Calculated properties

| compound | space group | system | functional | electron-phonon coupling constant λ | electrons' mean free path at 300 K [nm] |
|---|---|---|---|---|---|
| Ta2MoAsP2 | Amm2 | - | DFT (r2SCAN) | 0.271 | 7.245 |
| Zr3Ag | Pm-3n | - | DFT (r2SCAN) | 0.857 | 2.186 |
| TiAl5 | Cm | - | DFT (r2SCAN) | 0.368 | 10.25 |
| TiP-type ZrAs | P63/mmc | +5.4% shear strain between [11-20] and [0001] | DFT-PBEsol | 0.221 | 8.837 |